Calculated properties

1. SmTeF (P4/nmm, tetragonal): SevenNet-l3i5 (machine-learned potential) formation energy -2.6 eV per atom